{"compound": "monoclinic HfO2", "space_group": "P21/c", "system": "F on O's site next to Sc on Hf's site, charge -1, spin 1/2, on the O site with 3 Hf at a mean 2.08 Å, about C1 symmetry", "method": "DFT-HSE06", "net spin on all the F atoms [electrons]": 0.01, "net spin on all the Hf atoms [electrons]": 0.64, "net spin on all the O atoms [electrons]": 0.35, "net spin on all the Sc atoms [electrons]": 0.00}
{"compound": "Al1 N1", "system": "Y_Al–Zr_Al pair, charge 0, spin 1/2, about Cs symmetry, nucleus: Zr with 5 N at 2.05 to 2.72 Å, part of the defect and with the most spin", "method": "DFT-HSE06", "remark": "hardly checked against measurements for such a metal; much of the isotropic part may be the PAW potential's error; the isotropic part is numerically unsure by about 3 MHz; the orbital term is left out, and may be large; the isotropic part lacks core polarization", "principal ⁹¹Zr hyperfine value (smallest in size) [MHz]": 36.1, "principal ⁹¹Zr hyperfine value (middle in size) [MHz]": 54.0, "principal ⁹¹Zr hyperfine value (largest in size) [MHz]": 91.6}
{"compound": "Si", "system": "Ga_Si–Crᵢ pair, charge 0, spin 5/2, about C3v symmetry, nucleus: Si with 4 Si at 2.35 to 2.42 Å and 1 Cr at 2.76 Å, 2.76 Å from the atom with the most spin, mean of 3 alike", "method": "DFT-HSE06", "net spin on the atom (in its Voronoi cell) [electrons]": 0.053, "net s spin on the atom (in its PAW sphere) [electrons]": -0.001, "net p spin on the atom (in its PAW sphere) [electrons]": 0.006, "net d spin on the atom (in its PAW sphere) [electrons]": 0.005}
{"compound": "reaction Cu(hfac)(cod)* → Cu(hfac)* + cod* on Al-terminated θ-CuAl2(001) precovered with 3.8 C2H5 per nm²", "system": "1.83 nm² cell, cod: 1,5-cyclooctadiene, hfac: hexafluoroacetylacetonate", "method": "harmonic transition-state theory on RPBE//rev-vdW-DF2", "remark": "the layer rearranges into a higher form than its reference, and a lower one may exist; an adsorbed state may be short-lived; it may split as it lands; the surface itself rearranges; may be too fast, as any rise to the separated fragments isn't counted; further bonds break past the saddle; the reactant is unbound in this method, so this means little", "log10 of the forward rate constant in s⁻¹ (200 °C)": 9.6, "log10 of the forward rate constant in s⁻¹ (300 °C)": 10.4, "log10 of the forward rate constant in s⁻¹ (400 °C)": 10.9}
{"compound": "aqueous Si(OH)F₂-OSiH₃ + OH⁻ reaction (Si–O cleavage, SiO₂ cluster model)", "system": "no added explicit waters, c(etchant) = 1 mol dm⁻³, via an associative pathway", "method": "PBE0-D3(BJ)/SMD//B3LYP-D4", "remark": "this method missed its lab check; with so few waters the barrier may be far off", "Gibbs energy barrier at 25 °C (largest rise from the reactants or any minimum reached first) [kJ/mol]": 74.5, "log10 of the Eyring rate per bond in s⁻¹ (25 °C, 1 mol/L of etchant)": -0.3}
{"compound": "amorphous indium gallium oxide with an atomic In:Ga ratio of 1:2", "system": "O atom (neighbours Ga at 1.82 Å (which has 4 O), In at 2.11 Å (6 O), In at 2.14 Å (6 O); 3.88 Å from the defect) at an O vacancy (charge 0; the missing O was bonded to 1 In and 2 Ga; nearest metals Ga at 1.6 Å, Ga at 1.8 Å, In at 2.2 Å, Ga at 3.2 Å and Ga at 3.5 Å), broadening of 1 eV, energy axis shifted so the ZnO peak matches experiment", "method": "LAK with a full core hole on r²SCAN geometries", "remark": "such values missed their lab check; a learned potential made the glass", "onset of the O K-edge absorption (where the cross-section reaches 0.25 Mb) [eV]": 531.94, "centroid of the O K-edge absorption (over 528 to 548 eV) [eV]": 538.56, "peak energy of the O K-edge absorption (1st of 3 peaks) [eV]": 533.9, "peak energy of the O K-edge absorption (2nd of 3 peaks) [eV]": 535.4, "peak energy of the O K-edge absorption (3rd of 3 peaks) [eV]": 539.2}
{"compound": "Mg1 O1", "system": "Sc_Mg–Sc_Mg pair, charge +1, spin 1/2, about D2h symmetry, nucleus: O with 5 Mg at 2.09 to 2.13 Å and 1 Sc at 2.17 Å, 2.17 Å from the atom with the most spin, mean of 4 alike", "method": "DD-PBE0 on HSE06 geometries", "isotropic ¹⁷O hyperfine coupling a [MHz]": 0.36, "axial ¹⁷O hyperfine coupling b (A∥ = a + 2b) [MHz]": -1.84, "quadrupole coupling eQVzz/h of ¹⁷O [MHz]": -0.35, "net spin on the atom (in its Voronoi cell) [electrons]": 0.016}
{"compound": "H-containing amorphous SiOCN (11 at.% H, simulated as Si₄₀O₄₀N₁₈C₁₀H₁₄)", "system": "reaction Si-C + HCl → Si-Cl + H-C of one molecule with one Si-C bond, one 2.03 Å Si–C bond chosen for a low transition state, attacked Si bonded to 1 O, 1 N and 2 C, leaving C bonded to 4 Si at 99°, 115° and 116° to the bond", "method": "r²SCAN+rVV10", "remark": "the glass is a bond-switching model", "zero-point correction to the energy of the molecule beside the bond before it reacts (relative to the free gas and the empty glass) [eV]": 0.05, "zero-point correction to the reaction energy (from the free gas and the empty glass) [eV]": 0.17}
{"compound": "O-vacancy defect near the interface of an amorphous HfO₂ film on amorphous Al₂O₃", "system": "interface 1, depth 1.9 Å into a-HfO₂, 3 hafnium neighbors", "method": "TASK", "remark": "one site in one model; the defect moves or rebonds away from this site; a lower structure may be missing; the same calculation in HSE06 missed its lab check", "transition level above valence band of amorphous HfO2 (+2/-2) [eV]": 4.25}
{"compound": "TiB₂(0001)/w-Ga₀.₆₇Sc₀.₃₃N(0001)/TiB₂(0001) junction in short circuit with Ti termination of both electrodes", "system": "8 cation planes, zigzag-chain ordered alloy of the minority cation, AlB₂-type TiB₂ clamped to the film's in-plane lattice parameter, single-domain film", "method": "r²SCAN+rVV10", "remark": "this method missed its lab check; the electrode is strained by up to 5.3%; an interface reacted; rough, as the potential in the film isn't linear; includes any change in the interface's bonding", "change in the electron barrier on polarization switching (pointing away from the electrode minus toward it) [eV]": -0.36, "effective screening length [Å]": -0.013}
{"compound": "SiO₂ (amorphous, surface OH: 4.1 nm⁻²)", "system": "band of the O-H stretch of weakly hydrogen-bonded OH bonded to Si (one mode per cell) at the reacting site before the step O-H* + (O)2MoCl3* → (O)3MoCl2* + HCl (earlier: MoCl5 binds at O-H and loses Cl as HCl, then the grafted group loses Cl as HCl to another O-H), 1.5 nm² surface cell", "method": "r²SCAN+rVV10", "remark": "one small patch, and a learned potential made the glass; noisy force constants", "Cartesian force constant between the bond's two atoms (along the bond) [eV/Å²]": 48.8}
{"compound": "AlH(CH₃)₂ on CH₃-covered, Al-terminated Al₃Ta(110) (CH₃ coverage 8.6 nm⁻²)", "system": "supercell area of 1.4 nm²", "method": "rev-vdW-DF2", "remark": "this method missed its lab check on clean surfaces; an adsorbed state may be short-lived; the layer has a lower arrangement that the search missed; it binds differently on the clean surface", "change in adsorption energy from the clean surface (positive if weaker) [eV]": 1.19}
{"compound": "amorphous gallium zinc oxide with an atomic Ga:Zn ratio of 5:1", "system": "O atom (bonded to 2 Ga and 1 Zn; 2.61 Å from the defect) at interstitial H (charge -1; as H on metal; nearest metals Ga at 1.5 Å, Ga at 2.4 Å, Ga at 2.6 Å, Ga at 3.0 Å and Ga at 3.1 Å)", "method": "LAK on r²SCAN geometries", "remark": "such values missed their lab check; a learned potential made the glass; usually not the lowest form at this charge", "quadrupole coupling C_Q of ¹⁷O [MHz]": 4.89}
{"compound": "gaseous 1-C4F8", "system": "name: octafluoro-1-butene", "method": "binary-encounter-Bethe (BEB) theory on G0W0 levels//ωB97X-D3(BJ)", "remark": "not checked against measurements", "total electron-impact ionization cross section at 100 eV [Å²]": 14.9, "total electron-impact ionization cross section at 200 eV [Å²]": 13.9, "total electron-impact ionization cross section at 500 eV [Å²]": 9.27, "total electron-impact ionization cross section at 1000 eV [Å²]": 5.93}
{"compound": "N5 Ta3", "space_group": "Cmcm", "system": "point defect Pt_Ta, occupying 8f with 6 N neighbours at an average 2.09 Å", "method": "DD-RSH-CAM", "remark": "spin-orbit coupling matters here, and is left out; less sure for a partly filled d or f shell", "transition level above valence band (+3/-1) [eV]": 1.12, "transition level below conduction band (+3/-1) [eV]": 1.19}
{"compound": "interstitial Co in amorphous Al₃O₃N", "system": "total charge +1, sample mean over the set of cells", "method": "r²SCAN+rVV10 on r²SCAN geometries", "remark": "not checked against measurements; a learned potential made the glass; a lower path may be missing", "barrier to migrate 10 Å from its lowest site [eV]": 2.30}
{"compound": "monoclinic ZrO₂", "system": "point defect Co_Zr, charge -2, spin 3/2, about C1 symmetry, nucleus: Co with 6 O at 2.06 to 2.32 Å, part of the defect and with the most spin", "method": "DD-PBE0 on HSE06 geometries", "remark": "transition-metal guests' couplings missed their lab check; the orbital term is left out, and may be large", "isotropic ⁵⁹Co hyperfine coupling a [MHz]": -171, "axial ⁵⁹Co hyperfine coupling b (A∥ = a + 2b) [MHz]": 15.9}
{"compound": "gas-phase ligand exchange Ir(cod)Cp + AlCl3 → Ir(cod)Cl + AlCpCl2", "system": "cod: 1,5-cyclooctadiene", "method": "collision-limit rate theory on PW6B95-D3(BJ)//ωB97X-D3(BJ)", "remark": "not checked against measurements; no saddle was found, and the real rate may be far lower; one step's saddle wasn't found in DFT", "log10 of an upper bound on the rate constant in cm³ molecule⁻¹ s⁻¹ (100 °C, high-pressure limit)": -27.6, "log10 of an upper bound on the rate constant in cm³ molecule⁻¹ s⁻¹ (200 °C, high-pressure limit)": -23.4, "log10 of an upper bound on the rate constant in cm³ molecule⁻¹ s⁻¹ (300 °C, high-pressure limit)": -20.6, "log10 of an upper bound on the rate constant in cm³ molecule⁻¹ s⁻¹ (400 °C, high-pressure limit)": -18.7}
{"compound": "the reaction MoCl5* + SiI3* → MoCl4* + SiClI3* on Si-terminated hexagonal MoSi2(10-11)", "method": "rev-vdW-DF2", "remark": "this method puts whole depositions too far uphill; the surface itself rearranges; an adsorbate has partly split", "reaction energy (each species adsorbed separately) [eV]": 0.87}
{"compound": "interstitial oxygen near the HfO₂/Si(001) heterointerface", "system": "0.6 Å inside the Si at interface 2, the lower (001) face against HfO₂, bonds to 2 Si in the +2 charge state and to 2 Si in the 0 charge state", "method": "HISS", "remark": "one site in one model; shallow levels aren't counted", "stable charge with the Fermi level at the VBM of Si [e]": 2, "stable charge with the Fermi level at the CBM of Si [e]": 0.00}
{"compound": "In-Ga-Zn oxide (amorphous, 1:3:6 metal atomic ratio)", "system": "Zn atom (bonded to 4 O at 1.88 to 2.10 Å), sample 6, generated by quenching, no defect introduced", "method": "r²SCAN with semicore states", "remark": "such values missed their lab check; a learned potential made the glass", "quadrupole coupling C_Q of ⁶⁷Zn [MHz]": -26.0}
{"compound": "HCOOH* → COOH* + H* on Rh(111) precovered with 3.0 PF₃/nm²", "system": "supercell area of 1.01 nm²", "method": "harmonic transition-state theory on optB88-vdW//rev-vdW-DF2", "remark": "the same calculation in rev-vdW-DF2 missed its lab check on clean surfaces' barriers; any barrier to entering the layer is left out", "log10 of the reaction probability per collision from the gas (300 °C, if the layer doesn't block it)": -0.4}
{"compound": "bare Pt(111)", "system": "reaction ZnEt2 → ZnEt* + Et* (dissociative adsorption), 1.07 nm² cell", "method": "r²SCAN+rVV10", "remark": "its electronic state is in doubt", "zero-point correction to the reaction energy (from the separated reactants to the product) [eV]": 0.02}
{"compound": "Hf(NH2)Cp adsorbed on Hf/N-terminated HfN(100)", "method": "rev-vdW-DF2", "Hf-N bond length within the adsorbate [Å]": 2.18}
{"compound": "hydrogen interstitial close to the amorphous HfO₂/amorphous SiO₂ interface", "system": "distance to interface 1 = 3.4 Å, in a-SiO₂, CN(O) = 1 at q = +1, CN(Si) = 1 at q = -1", "method": "TASK", "remark": "one site in one model; the same calculation in HSE06 missed its lab check", "effective correlation energy U (charge 0) [eV]": -3.58}
{"compound": "hexagonal La₂O₃", "system": "Y_La–Oᵢ pair, charge 0, on the O site with 6 La at 2.73 Å, atom: O with 1 O at 1.46 Å, 1 Y at 2.32 Å and 3 La at 2.49 to 3.12 Å, part of the defect", "method": "PBEsol ΔSCF on r²SCAN geometries", "remark": "such values missed their lab check", "core-level O 1s binding-energy shift (relative to the mean over O's sites in the perfect crystal) [eV]": 2.64}
{"compound": "hydroxylated α-Al2O3(0001), with 15.3 bridging OH per nm²", "system": "N atom (in a molecule with no bond to the surface; bonded to C and Mo; one of 2 alike) of intact adsorbed Mo(NtBu)2(NMe2)2, coverage 0.73 per nm²", "method": "HSE06 ΔSCF on r²SCAN+rVV10 geometries", "remark": "its lab check passed, but had no case like this", "core-level N 1s binding energy (from the vacuum level of the adsorbate-free surface, calibrated to one measured line) [eV]": 401.56}
{"compound": "In-Ga-Zn oxide (amorphous, 4:1:1 metal atomic ratio)", "system": "O atom (bonded to 2 In and 1 Ga at 1.82 to 2.17 Å), sample 5, generated by quenching, no defect introduced", "method": "LAK on r²SCAN geometries", "remark": "such values missed their lab check; a learned potential made the glass", "quadrupole coupling C_Q of ¹⁷O [MHz]": 3.39}
{"compound": "N on O's site near the interface of amorphous Al2O3 on β-Ga2O3(-201)", "system": "3.3 Å from interface 1 on the β-Ga₂O₃ side", "method": "HISS", "remark": "one site in one model; a metastable level in HSE06; the same calculation in HSE06 missed its lab check", "transition level above valence band of β-Ga2O3 (+3/+2) [eV]": 1.41, "transition level above valence band of β-Ga2O3 (+2/+1) [eV]": 2.93, "transition level above valence band of β-Ga2O3 (+1/0) [eV]": 1.68}
{"compound": "(Y + Cl)-doped rutile TiO₂ (16-f.u. cell, 1 Ti replaced with Y, 1 O replaced with Cl)", "system": "energetically most favorable arrangement found, stress-free monoclinic cell (Cm), referred to ideal rutile axes with a ≤ b", "method": "DFT-PBEsol", "remark": "the same calculation in PBEsol on the r2SCAN+rVV10 structure missed its lab check; the rutile cell can't hold a distortion that may lower it", "optical permittivity along a": 6.41, "optical permittivity along b": 6.41, "optical permittivity along c": 7.75}
{"compound": "bare Si0.5Ge0.5(100), with buckled dimers (p(2×2))", "system": "O atom (bonded to O, and to Ge of the surface) of intact adsorbed O2, coverage 0.82 per nm²", "method": "HSE06 ΔSCF on r²SCAN+rVV10 geometries", "remark": "not checked against measurements; one random arrangement of the alloy; at best metastable, as a reacted form is lower; less sure, as electrons probably drifted into a level that the hole pulls down", "core-level O 1s binding-energy shift (relative to O bonded to 2 H in gaseous H2O) [eV]": -3.90}
{"compound": "amorphous La2Si2O7", "system": "reaction La-O + HCl → La-Cl + H-O of one molecule with one La-O bond, at one 2.41 Å bond picked for a low transition state, with the attacked La bonded to 7 O, and the leaving O to 1 Si and 2 La at angles of 97° and 121° to the bond, in the product", "method": "r²SCAN+rVV10", "remark": "a learned potential made the glass; other bonds change too; the molecule falls apart with no barrier; the attacked bond doesn't fully break", "Bader charge of the attacked La [e]": 2.23, "Bader charge of the leaving O [e]": -1.48, "Bader charge of the molecule's Cl [e]": -0.75, "Bader charge of the transferred H [e]": 0.63}